Computed values

## tetragonal F2OSb2Sr2Ti2 (space group I4/mmm), ε_biax = +1% in the (001) plane
GGA-PBE results
near-Fermi-level density of states (DOS, window half-width ≈ 0.2 eV): 0.406 states/eV per atom
energy relative to the unstrained structure: 1.672 meV per atom
average in-plane stress (tensile positive): 1.413 GPa